First-principles data

With GGA-PBEsol, we obtain for the trigonal Hf₂N₂Se (10-11) surface (P-3m1, no. 164) (d_slab = 11.2 Å) a surface energy σ of 2.18 J m-2.
With rigid-ion Morse (force field), we obtain for the (110) surface of SiGeO4 (I41md) (8.6 Å film) a surface energy σ of 1.87 J m-2.
Calculations on the (0001) face of quartz (silica) (P3₂21, no. 154) (d_slab = 9.1 Å) with revPBE+D3(BJ) (remark: doubtful: it includes the strain energy of another functional's geometry) yield a surface energy σ of 2.43 J m-2. As measured, SiO2 (quartz, P3121) has a mean surface energy of 0.78 J/m² (powder).
Calculations on the (100) surface of In5N2P3 (Imm2) (5.8 Å film) with PET-OMAD-S (machine-learned potential) yield a surface energy σ of 0.80 J m-2.
With PET-OMat-S (machine-learned potential), we obtain for the monoclinic TlBS₃ (010) surface (P2₁/c, no. 14) (d_slab = 5.9 Å) a surface energy σ of 0.02 J m-2.
With PET-MAD-S 1.6 (machine-learned potential), we obtain for the trigonal PbSbAsO₆ (11-20) surface (P312, no. 149) (d_slab = 10.4 Å) a surface energy σ of 0.92 J m-2.
With GGA-PBE, we obtain for the (001) surface of RuNiSi2 (P21) (9.1 Å film) (remark: doubtful: it includes the strain energy of another functional's geometry) a surface energy σ of 1.77 J m-2.
Calculations on the (110) face of orthorhombic FeNiB (iron nickel boride) (Fmmm, no. 69) (d_slab = 5.3 Å) with GGA-PBEsol yield a surface energy σ of 2.76 J m-2.
Calculations on the tetragonal Zr-Au compound Zr₂Au (100) surface (I4/mmm, no. 139) (d_slab = 6.6 Å) with WC (remark: doubtful: it includes the strain energy of another functional's geometry) yield a surface energy σ of 1.86 J m-2.
With GGA-PBE, we obtain for the (111) surface of Rh (Fm-3m) (6.6 Å film) a surface energy σ of 2.01 J m-2.
With PET-OMAD-S (machine-learned potential), we obtain for the cubic SbNa₃ (110) surface (d_slab = 10.7 Å) a surface energy σ of 0.37 J m-2.
Calculations on the orthorhombic Co-Fe compound CoFe (100) surface (Cmmm, no. 65) (d_slab = 8.3 Å) with r2SCAN meta-GGA (remark: doubtful: it includes the strain energy of another functional's geometry) yield a surface energy σ of 2.72 J m-2.
Calculations on the (001) surface of TaFeP (Pnma) (6.9 Å film) with PET-MAD-S 1.6 (machine-learned potential) yield a surface energy σ of 3.08 J m-2.
Calculations on the zinc oxide (10-10) surface (d_slab = 11.2 Å) with Tersoff (force field) yield a surface energy σ of 0.59 J m-2.
Calculations on the aluminum antimonide (110) surface (d_slab = 4.4 Å) with DFT-LDA (remark: doubtful: it includes the strain energy of another functional's geometry) yield a surface energy σ of 0.60 J m-2.
With r2SCAN meta-GGA, we obtain for the trigonal NiTeSe (11-20) surface (P3m1, no. 156) (d_slab = 5.6 Å) (remark: doubtful: it includes the strain energy of another functional's geometry) a surface energy σ of 0.67 J m-2.
Calculations on the (111) surface of L12 Fe3Pt (Pm-3m) (4.2 Å film) with GGA-PBE (remark: doubtful: it includes the strain energy of another functional's geometry) yield a surface energy σ of 2.06 J m-2.
With DFT-LDA, we obtain for the orthorhombic Co-Ni-Cu compound Co₂NiCu₂ (001) surface (Immm, no. 71) (d_slab = 6.2 Å) (remark: doubtful: it includes the strain energy of another functional's geometry) a surface energy σ of 3.84 J m-2.
Calculations on the rhombohedral Ni-Fe compound NiFe (10-10) surface (R-3m, no. 166) (d_slab = 4.3 Å) with GGA-PBEsol yield a surface energy σ of 2.64 J m-2.
With EAM (force field), we obtain for the cubic ruthenium (001) surface (Fm-3m, no. 225) (d_slab = 9.5 Å) a surface energy σ of 2.87 J m-2.
Calculations on the trigonal Cd₆S₃TeSe₂ (10-10) surface (P31m, no. 157) (d_slab = 19.5 Å) with r2SCAN meta-GGA (remark: doubtful: it includes the strain energy of another functional's geometry) yield a surface energy σ of 0.32 J m-2.
Calculations on the (11-20) face of hexagonal MoRuN₂ (molybdenum ruthenium nitride) (P6₃/mmc, no. 194) (d_slab = 5.7 Å) with GGA-PBEsol yield a surface energy σ of 1.98 J m-2.
Calculations on the trigonal ordered Ga₀.₅Al₀.₅N (11-20) surface (P3m1, no. 156) (d_slab = 6.3 Å) with GGA-PBE (remark: doubtful: it includes the strain energy of another functional's geometry) yield a surface energy σ of 2.00 J m-2.
Calculations on the monoclinic zinc metastannate (100) surface (C2/m, no. 12) (d_slab = 6.3 Å) with PBE+D3 yield a surface energy σ of 0.94 J m-2.